When Ir2SiO6 (space group P21) is calculated with r²SCAN, the net magnetic moment μ is 0.00 μ_B/atom.